Relaxed structures from a DFT study of an α-In2Se3-type monolayer of Ga2S3; at +4% biaxial strain

They can include metastable forms, forms that only their symmetry keeps from distorting, and reference structures, such as a clean host or a free molecule. Many lattices were held, and may come from another functional.

A free-standing sheet (2 Ga and 3 S atoms), relaxed in r2SCAN+rVV10:
5
Lattice="3.2361 -1.8683 0 3.2361 1.8683 0 0 0 20" pbc="T T F"
S 2.565 -1.204 7.027
Ga 1.444 0.681 8.022
S 2.38 0.37 10
Ga 4.879 -0.843 11.978
S 3.835 0.996 12.973

A free-standing sheet (2 Ga and 3 S atoms), relaxed in r2SCAN:
5
Lattice="3.2494 -1.8761 0 3.2494 1.8761 0 0 0 20" pbc="T T F"
S 2.584 -1.202 7.023
Ga 1.457 0.689 8.013
S 2.375 0.38 10
Ga 4.898 -0.856 11.987
S 3.85 0.99 12.977

A free-standing sheet (2 Ga and 3 S atoms), relaxed in PBEsol:
5
Lattice="3.2304 -1.8651 0 3.2304 1.8651 0 0 0 20" pbc="T T F"
S 2.541 -1.217 7.038
Ga 1.419 0.662 8.044
S 2.409 0.35 10
Ga 4.874 -0.814 11.956
S 3.832 1.019 12.962

A free-standing sheet (2 Ga and 3 S atoms), relaxed in LDA:
5
Lattice="3.2016 -1.8484 0 3.2016 1.8484 0 0 0 20" pbc="T T F"
S 2.502 -1.224 7.065
Ga 1.393 0.636 8.064
S 2.399 0.34 10
Ga 4.841 -0.785 11.936
S 3.805 1.033 12.935
